DFT results

HSE06 hybrid DFT gives a nitrogen dopant on an oxygen site (NO) in hexagonal lanthanum sesquioxide (μ_tot(q = +1) = 0 μB, μ_tot(q = 0) = 1 μB, q = +1 in a metastable atomic configuration) (remark: one charge is never the lowest (negative U); a lower electronic state was found; the host itself traps this carrier about as well) a transition level above valence band (+1/0) of 0.10 eV and a transition level below conduction band (+1/0) of 5.14 eV.
BEEF-vdW on rev-vdW-DF2 geometries gives an ordered monolayer of the aminosilane C16H34F3NSi (O-H* + R-SiMe2(NMe2) → O-SiMe2R* + HNMe2, R = 12,12,12-trifluorododecyl) on α-Al2O3(0001) hydroxylated to 15.3 bridge-bonded OH per nm² (coverage 2.56 molecules nm⁻², 2 per surface cell) (remark: this kind of calculation missed its lab check; such changes were mostly too negative) a change in work function on coating (the step in the vacuum level, with no band bending) of 1.78 eV.
LAK on r²SCAN geometries gives an In atom (bonded to 5 O; 2.88 Å from the defect) at an O vacancy holding two H (charge +2; as one H on metal and a hydroxyl; the missing O was bonded to 4 In; nearest metals In at 1.9 Å, In at 2.0 Å, In at 2.4 Å, In at 2.6 Å and In at 3.3 Å) in amorphous In-Zn mixed oxide with a molar In-to-Zn ratio of 2:1 (remark: such values missed their lab check, which had only other elements; a learned potential made the glass; includes a lasting rearrangement of the glass; the sign means little, as η is near 1) a quadrupole coupling C_Q of ¹¹⁵In of 100 MHz.
r²SCAN on r²SCAN+rVV10 geometries predicts that a C atom (bonded to H, 2 C and Mo; one of 12 alike) of intact adsorbed Mo(C6H6)2 on dried amorphous SiO2 surface with strained, exposed Si and a free OH density of 1.4 nm⁻² (adsorbed at a surface density of 0.69 × 10¹⁴ per cm²) (remark: one small patch, and a learned potential made the glass; the surface is metastable, as it has a lower form) has a Bader charge of C (ground state) of -0.09 e, a Bader charge of C (with the core hole, counting its charge) of -1.28 e, an adsorbate's gain of Bader electrons with the core hole (which overstates the charge transfer) of 0.18 and a range of the initial-state C 1s shifts over the like atoms (highest less lowest) of 0.45 eV.
r²SCAN ΔSCF on r²SCAN+rVV10 geometries gives a C atom (bonded to 3 C and Ru; one of 2 alike) of intact adsorbed Ru(EtCp)2 on monoclinic HfO2 with a fluorinated (001) face carrying bridging fluorine at an areal density of 7.6 nm⁻² (adsorbed at a surface density of 0.95 × 10¹⁴ per cm²) (remark: its lab check passed, but had no case like this; one of several forms of this termination; the surface is metastable, as it has a lower form) a core-level C 1s binding energy (from the vacuum level of the adsorbate-free surface, calibrated to one measured line) of 290.01 eV.
r²SCAN+rVV10 predicts that a lone chromium adatom on otherwise adsorbate-free β-Si3N4(0001) (remark: this method missed its lab check on metal adatoms; functionals disagree on its spin; the surface is metastable, as it has a lower form; one such structure, met by chance) has an adsorption energy from the free atom, once it has entered or rearranged the surface of -4.249 eV.
DFT-LDA gives Ti-alloyed polar Pca2₁ Hf0.75Zr0.25O2 with Ti on 3.12% of cation sites (zero stress, one Hf23Zr8TiO64 SQS supercell, coherent switching path through the t-phase) (remark: the same calculation in r2SCAN+rVV10 missed its lab check; real films switch at far lower fields) an intrinsic coercive field from the path's steepest slope (forward) of 15.9 MV/cm and an intrinsic coercive field from the path's steepest slope (backward) of 15.8 MV/cm.
BEEF-vdW on rev-vdW-DF2 geometries predicts that an ordered monolayer of the thiol C6H5F9S (R-SH → RS* + ½ H2, R = 1H,1H,2H,2H-perfluorohexyl) on pristine RuAl(110) (coverage 3.19 molecules nm⁻², 2 per surface cell) (remark: not checked against measurements; r2SCAN+rVV10's magnetism here may be an artefact) has a reaction energy per molecule (from the uncoated surface and the gas, negative if favourable) of -2.34 eV and a work function of the uncoated surface of 4.91 eV.
r2SCAN meta-GGA gives a calcium dopant on a rhodium site (CaRh) in cubic rhodium aluminide (RhAl) (Pm-3m) (Δμ_i ≤ 0 and vacancy E_f ≥ 0 as the only bounds on the rich limits, no limits from other compounds) (remark: not checked against measurements; may not be converged with the cell's size) a solution energy (Rh-rich, Ca from bulk Ca) of 4.15 eV and a solution energy (Al-rich, Ca from bulk Ca) of 2.37 eV.
RPBE//r²SCAN+rVV10 predicts that initially clean Ir(100) after adsorption of 3.4 F atoms per nm² (surface area of 1.18 nm² per cell) (remark: r2SCAN+rVV10 missed its lab check on level shifts) has a work function of 5.69 eV and a change in work function from the unmodified surface of 0.29 eV.
r²SCAN on HSE06 geometries gives Tc on Ga's site in cubic GaP (charge -1, spin 1/2, about C3v symmetry, nucleus: Tc with 4 P at 2.29 to 2.33 Å, part of the defect and with the most spin) (remark: not checked against measurements) a quadrupole coupling eQVzz/h of ⁹⁹Tc of 40.2 MHz.
optB88-vdW//rev-vdW-DF2 gives the reaction Ru(C6H6)(tmm)* → Ru(tmm)* + C6H6* on Ru(0001) precovered with 10.1 H per nm² (1.59 nm² cell, tmm: trimethylenemethane) (remark: the same calculation in rev-vdW-DF2 missed its lab check on clean surfaces' barriers; the search may have missed a lower arrangement of the layer; DFT didn't follow the whole path) an activation barrier from the adsorbed reactant of 0.98 eV.
rev-vdW-DF2 predicts that the band of the rock of CH3 bonded to N (mixed with the umbrella of CH3 bonded to Si; the highest in wavenumber of 3 such; one mode per cell) at the reacting site after the step SiMe3* → SiMe2* + Me* (earlier: SiMe3(NMe2) dissociates at its bond to NMe2) on pristine Al(111) slab (in-plane cell area of 1.1 nm²) (remark: not checked against measurements; the product may have lower forms) has an infrared intensity (per cell, field normal to the surface) of 0.9 km/mol.
DD-PBE0 on HSE06 geometries predicts that C on O's site next to La on Zr's site in monoclinic ZrO2 (P21/c) (charge 0, spin 1/2, on the O site with 4 Zr at a mean 2.21 Å, about C1 symmetry, nucleus: C with 1 O at 1.39 Å, 3 Zr at 2.15 to 2.54 Å and 1 La at 2.57 Å, part of the defect and with the most spin) has an isotropic ¹³C hyperfine coupling a of 33.7 MHz, an axial ¹³C hyperfine coupling b (A∥ = a + 2b) of 53.1 MHz and a net spin on the atom (in its Voronoi cell) of 0.578 electrons.
ωB97M-V/SMD//B3LYP-D4 gives H2O2/HCl oxidation of the Ge-Ge bond in GeH2(OH)-GeH3, a cluster model of germanium, in water (3 more explicit waters, c(etchant) = 1 mol/L, etchant preassembled, oxidation in multiple steps) (remark: this method missed its lab check; probably too high, as this functional overestimates saddles with a long O-O bond) an electronic energy of the third transition state relative to the separated reactants (2 Ge-O bonds form, Ge-Ge breaks and O-O breaks) of 59.1 kJ/mol.
r²SCAN+rVV10 predicts that anatase TiO2:Be,Sb (1 Be and 2 Sb at Ti sites, 16-formula-unit cell) (stress-free P1 structure, lowest-energy arrangement identified, parent anatase axes, a ≤ b) (remark: not checked against measurements) has a lattice constant a of 3.798 Å, a lattice constant b of 3.801 Å, a lattice constant c of 9.558 Å, a volume per formula unit of 34.49 Å³ and a largest deviation of a cell angle from 90° of 0.3 degrees.